Simulation summary

δ-Ni2Al3 (space group P-3m1), r2SCAN structure by DFT-PBEsol => average Fermi velocity 7.91 ×10⁵ m/s
YZnAl (space group P6_3/mmc), DFT-r2SCAN optimised crystal structure by r2SCAN+SOC => average Fermi velocity 5.63 ×10⁵ m/s
TaRuB (space group Pmma), r²SCAN geometry, b < c < a setting by LAK => average Fermi velocity 3.77 ×10⁵ m/s
YNi4P2 (space group P4_2/mnm), DFT-r2SCAN optimised crystal structure by LAK => average Fermi velocity 2.45 ×10⁵ m/s
Pt5TlAs (space group P4/mmm), DFT-r2SCAN optimised crystal structure by LAK => average Fermi velocity 6.89 ×10⁵ m/s
B1 lanthanum monosulphide, DFT-r2SCAN optimised crystal structure by DFT-r2SCAN (remark: without dispersion, so weakly bound layers or chains may lie too far apart) => average Fermi velocity 7.85 ×10⁵ m/s
ScRhGe (space group Pnma), r2SCAN cell and atomic positions, with c > a > b by LAK => average Fermi velocity 3.83 ×10⁵ m/s
MgRuSn4 (space group I4/mcm), DFT-r2SCAN optimised crystal structure by DFT-r2SCAN => average Fermi velocity 5.82 ×10⁵ m/s
La5Pb3As (space group P63/mcm), r2SCAN structure by r2SCAN+SOC (remark: its Fermi surface is small, so slight doping could change this greatly) => average Fermi velocity 1.51 ×10⁵ m/s
Y2Ni2In (space group Cmmm), at the r2SCAN equilibrium geometry, lattice constants ordered c < a < b by DFT-r2SCAN => average Fermi velocity 5.60 ×10⁵ m/s
MgOs3B4 (space group Cmcm), r2SCAN structure, axes a < c < b by r2SCAN+SOC => average Fermi velocity 4.04 ×10⁵ m/s
Os3Sn7 (space group Im-3m), DFT-r2SCAN optimised crystal structure by DFT-PBEsol => average Fermi velocity 3.29 ×10⁵ m/s
YPdTl (space group P-62m), DFT-r2SCAN optimised crystal structure by r2SCAN+SOC => average Fermi velocity 4.20 ×10⁵ m/s
In4PbBi3 (space group I4/mcm), DFT-r2SCAN optimised crystal structure by DFT-PBEsol (remark: without dispersion, so weakly bound layers or chains may lie too far apart) => average Fermi velocity 6.58 ×10⁵ m/s
Sc2Ni2In (space group P4/mbm), DFT-r2SCAN optimised crystal structure by DFT-PBEsol => average Fermi velocity 4.00 ×10⁵ m/s
SrPdGe3 (space group I4mm), DFT-r2SCAN optimised crystal structure by DFT-PBEsol => average Fermi velocity 8.30 ×10⁵ m/s
ZrPt (space group Cmcm), r²SCAN geometry, a < c < b setting by DFT-PBEsol (remark: the lattice has imaginary phonons at 295 K in one or more functionals) => average Fermi velocity 5.33 ×10⁵ m/s
LuNi2Ge2 (space group I4/mmm), r2SCAN structure by DFT-HSE06 => average Fermi velocity 7.40 ×10⁵ m/s
NbPS (space group Immm), r²SCAN geometry, a < b < c setting by DFT-HSE06 => average Fermi velocity 4.43 ×10⁵ m/s
BaSb2 (space group P2_1/m), r2SCAN cell and atomic positions, with c > a > b by DFT-HSE06 (remark: without dispersion, so weakly bound layers or chains may lie too far apart; its Fermi surface is small, so slight doping could change this greatly; this method found a gap on its coarse mesh, which may be false) => average Fermi velocity 3.71 ×10⁵ m/s
C16 copper dialuminide, DFT-r2SCAN optimised crystal structure by LAK => average Fermi velocity 12.0 ×10⁵ m/s
YCu2Ge2 (space group I4/mmm), r2SCAN structure by DFT-HSE06 => average Fermi velocity 9.76 ×10⁵ m/s
BaRhGe3 (space group I4mm), DFT-r2SCAN optimised crystal structure by LAK => average Fermi velocity 6.58 ×10⁵ m/s
SrPdAs (space group P6_3/mmc), DFT-r2SCAN optimised crystal structure by r2SCAN+SOC => average Fermi velocity 7.29 ×10⁵ m/s
YPd2Si (space group Pnma), r2SCAN-optimized geometry, lattice parameters a > b > c by DFT-PBEsol => average Fermi velocity 3.36 ×10⁵ m/s
YRh3Si2 (space group Imma), at the r2SCAN equilibrium geometry, lattice constants ordered c < a < b by DFT-PBEsol => average Fermi velocity 5.40 ×10⁵ m/s
alpha-ThSi2-type lanthanum digermanide (space group I4_1/amd), DFT-r2SCAN optimised crystal structure by DFT-PBEsol => average Fermi velocity 6.57 ×10⁵ m/s
Pb2BiAuTe2S3 (space group Pmmn), r²SCAN geometry, a < c < b setting by LAK (remark: without dispersion, so weakly bound layers or chains may lie too far apart) => average Fermi velocity 8.90 ×10⁵ m/s
Heusler Cu2HfAl (space group Fm-3m), DFT-r2SCAN optimised crystal structure by LAK => average Fermi velocity 8.38 ×10⁵ m/s
ScAgSn (space group P-62m), DFT-r2SCAN optimised crystal structure by DFT-PBEsol => average Fermi velocity 3.40 ×10⁵ m/s
LaAu2 (space group P6/mmm), r2SCAN structure by DFT-r2SCAN (remark: the lattice has imaginary phonons at 295 K in one or more functionals) => average Fermi velocity 6.23 ×10⁵ m/s
Ni3Ti-type TiPd3, DFT-r2SCAN optimised crystal structure by DFT-r2SCAN => average Fermi velocity 4.22 ×10⁵ m/s